When the (0 0 1) facet of α-BW [I41/amd] is calculated with PBEsol, the surface energy σ is 3.04 J m-2.

We ran r²SCAN+rVV10 on ZnSb2O4 [Pbcn] and found that its volumetric mass density is 5.81 g cm⁻³, its energy above the convex hull of competing phases is 51 meV/atom and its cohesive energy of the solid is 4.10 eV atom⁻¹.

We ran a learned potential, on slabs that it relaxed and DFT didn't on LaBi7S12 [P21/m] (face: (2 0 -1)) and found that its weighted surface energy ⟨γ⟩ from the Wulff construction (slabs optimised with an ML potential, not with DFT) is 0.45 J m-2, its area fraction of the dominant facet family in the Wulff shape (MLIP-relaxed slabs, no DFT relaxation) is 35 %, its equilibrium crystal shape (ECS) flatness (slabs relaxed by ML potential, not DFT) is 1.46, its elongation of the Wulff construction from slabs optimized with a machine learning interatomic potential but not with DFT is 1.16, its Wulff particle sphericity Ψ (surface slabs relaxed by a machine-learning force field, not DFT) is 0.89 and its fraction of the equilibrium crystal shape covered by {20−1} faces, from slabs relaxed with a machine-learning potential and not with DFT is 9 %.

When RaB2O4 [R3c] is calculated with r²SCAN+rVV10, the magnetization M is 0.00 μB/atom.

When AlN3Ti2 [P4/nmm] is calculated with r²SCAN, the atomic volume is 9.1 A^3/atom.

We ran r²SCAN+rVV10 on Hf2PbS4Se2Sn [P21/c] and found that its magnetization M is 0.00 μB/atom.

When PdGaOsAsTe2 [P21/c] is calculated with rev-vdW-DF2, the magnetization M is 0.00 μB/atom.

When the (11-23) facet of Hf2TaW3 [R-3m] is calculated with r²SCAN, the workfunction is 3.93 eV.

When interstitial hydrogen (H_i) in β′-As2Te3 is calculated with r²SCAN+rVV10, against HSE06's band edges, the ionization energy of the deepest defect level, measured from the nearer band edge is 0.29 eV, the donor ionisation energy (E_C − E_D) is 0.33 eV, the acceptor transition level relative to the valence band maximum is 0.29 eV and the H⁺ interstitial formation energy at the valence band edge is 1.11 eV.

We ran DD-RSH-CAM with spin-orbit coupling on As2Ca3CdS2Zn [P21/m] and found that its calculated energy band gap is 1.89 eV.

When the (0 1 0) facet of Al3Ir8Li3Sn5Ta8 [Cm] is calculated with r²SCAN, the workfunction is 3.62 eV.

When ordered MgBe3Te1.5Se2.5 [Pm] (start: r²SCAN) is calculated with GW (G0W0@r²SCAN), the calculated energy band gap is 4.20 eV.

When Y2WIr3 [R-3m] is calculated with r²SCAN, the volumetric mass density is 14.15 g cm⁻³, the energy above the convex hull of competing phases is -47 meV/atom, the cohesive energy of the solid is 7.03 eV atom⁻¹ and the total density of states (TDOS) at E_F is 0.49 per eV per atom.

When the (01-15) facet of Al2AsSi2Y2 [R-3m] is calculated with r²SCAN (remark: on (01−15), N next to Al, H to Al and Si), the NH3 dissociation barrier starting from the gas-phase molecule at the r2SCAN level is 0.02 eV, the energy barrier for NH3 dissociation from the molecularly adsorbed state (r²SCAN) is 1.04 eV and the NH3 dissociation TS energy (r2SCAN) is 0.02 eV.

We ran r²SCAN on N16Nb3Zr13 [Pm-3m] and found that its calculated energy band gap is 0.00 eV.

We ran r²SCAN on BaIn4O7 [C2/c] and found that its shear modulus μ is 16 GPa and its Young's modulus is 45 GPa.